the study of a defect (r2SCAN, against HSE06's band edges) predicts that H at an interstitial site in Ca5Sb3F [Pnma, no. 62] has a mid-gap defect formation energy in the most favourable chemical-potential limit of 1.23 eV and a formation energy of H_i⁺ at the VBM of 0.74 eV. the study of a defect (r2SCAN+rVV10, against HSE06's band edges) predicts that H at an interstitial site in FeAsP3 [C2/c, no. 15] has a mid-gap defect formation energy in the most favourable chemical-potential limit of 1.54 eV. the study of a defect (r2SCAN, against HSE06's band edges, with one trapped carrier's self-interaction removed) gives H at an interstitial site in lithium copper oxide (LiCuO2) [C2/m, no. 12] a mid-gap defect formation energy in the most favourable chemical-potential limit of 0.52 eV. the study of a defect (r2SCAN+rVV10, against HSE06's band edges) gives P on S's site in Cs2TiS3 [Cmcm] a mid-gap defect formation energy in the most favourable chemical-potential limit of 1.08 eV. the study of a defect (r2SCAN+rVV10, against HSE06's band edges) gives Se on Br's site in CuBeBr3 [P42/mnm] a mid-gap defect formation energy in the most favourable chemical-potential limit of 0.37 eV, an acceptor-related emission peak energy of 2.11 eV and a classical energy barrier to non-radiative capture at the defect of 3.19 eV. the study of a defect (r2SCAN+rVV10, against HSE06's band edges) gives P on S's site in Al2TeS2 [I41md] a mid-gap defect formation energy in the most favourable chemical-potential limit of 0.64 eV. the study of a defect (r2SCAN+rVV10, against HSE06's band edges) gives H at an interstitial site in Sr2AsI [R-3m, no. 166] a mid-gap defect formation energy in the most favourable chemical-potential limit of 1.16 eV and a formation energy of H_i⁺ at the VBM of 0.11 eV. the study of a defect (r2SCAN, against HSE06's band edges) predicts that N on O's site in calcite-type InBO3 [R-3c] has a mid-gap defect formation energy in the most favourable chemical-potential limit of 2.39 eV.